First-principles data

NiPdCoFe3(010) slab (Amm2), 5.3-Å-thick slab by EAM (force field) → surface energy σ 1.72 J m⁻²
Pb3SeTe2 (I4/mmm), (110) surface, 9.5 Å film by DFT-PBEsol → surface energy σ 0.26 J m⁻²
ilmenite TiCoO3(0001) slab, 4.6-Å-thick slab by DFT-PBEsol → surface energy σ 0.74 J m⁻²
hexagonal WSi2(0001) slab, 4.4-Å-thick slab by DFT-r2SCAN → surface energy σ 2.20 J m⁻²